DFT results

[optB86b-vdW] BaCu4P2(110) slab (C2/m), thickness t = 11.4 Å: vacuum work function = 4.54 eV